Calculated properties

## SiTa$_2$Te$_2$, nanosheet
PBE+rVV10L results
DOS near E$_F$ (about ±0.2 eV): 0.285 states/eV per atom

## BeO$_4$Te [I$\bar{4}$, #82], +1.8% shear strain between [100] and [001]
DFT-PBEsol results
theoretical E$_g$: 2.76 eV

## cadmium phosphide (Cd$_3$P$_2$) [Pn$\bar{3}$m, #224]
DFT-r2SCAN results
DOS near E$_F$ (about ±0.2 eV): 0.070 states/eV per atom

## ordered CdS$_{0.5}$Se$_{0.5}$ [P3m1, #156], on the lattice of Hg2SSe
DFT-PBEsol results
lowest ω$_{opt}$(Γ) (< 0 if imaginary): 39.67 cm^-1

## CO$_4$Si [Cmmm, #65], at 3 GPa
PBE+D3(BJ) results
average volume per atom: 7.4 Å³/atom

## Ge$_4$HfNb$_3$ [Pmmn, #59]
MACE-MPA-0 (machine-learned potential) results
average volume per atom: 17.4 Å³/atom

## ordered CoGe$_{0.125}$Si$_{0.875}$ [Cm, #8]
DFT-PBEsol results
average volume per atom: 11.5 Å³/atom

## Ag2O [P-3m1], on the lattice of Ag2F
revPBE+D3(BJ) results
density of states at the Fermi level: 1.035 states/eV per atom
⟨v$_F$⟩: 1.949 10⁵ m/s
isotropic shear modulus μ (Hill approximation): 24.53 GPa
Young's modulus E in the Hill approximation: 66.14 GPa
stiffness matrix element C11: 124.1 GPa
stiffness matrix element C12: 63.00 GPa

## lanthanum platinum bismuthide (LaPtBi) [P$\bar{6}$m2, #187], at 2 GPa
WC results
DOS near E$_F$ (about ±0.2 eV): 0.533 states/eV per atom
⟨v$_F$⟩: 3.953 10⁵ m/s

## Br$_{12}$CdCs$_4$Pb$_3$ [Im$\bar{3}$m, #229]
LAK results
ΔE$_f$: -1.66 eV atom⁻¹

## ordered In$_{0.75}$Ga$_{0.25}$Se [P3m1, #156], -1% biaxial strain in the (0001) plane
PET-OMat-S+D3(BJ) (machine-learned potential) results
lowest ω$_{opt}$(Γ) (< 0 if imaginary): 17.49 cm^-1

## Ba$_2$O$_6$TeZn [Fm$\bar{3}$m, #225]
DFT-PBE results
average volume per atom: 14.6 Å³/atom

## Mo2Cr2CN3 [P3m1]
PET-OMat-S (machine-learned potential) results
stiffness matrix element C44: 214.8 GPa
VRH Poisson's ratio: 0.231
polycrystalline longitudinal sound velocity: 8.652 km/s
S-wave velocity of the polycrystalline material: 5.120 km/s
Debye temperature from elastic wave velocities: 804.1 K

## SeTeW [P$\bar{3}$m1, #164]
TPSS results
remark: doubtful: it includes the strain energy of another functional's geometry
ΔE$_f$: -0.27 eV atom⁻¹

## Ti4S3Se3Te2 [Pm]
LAK results
remark: doubtful
DOS near E$_F$ (about ±0.4 eV): 0.461 states/eV per atom

## ordered TiSi$_{0.5}$Ge$_{0.5}$ [Pmmm, #47], -2.4% biaxial strain in the (100) plane
DFT-PBE results
lowest ω$_{opt}$(Γ) (< 0 if imaginary): 111.6 cm^-1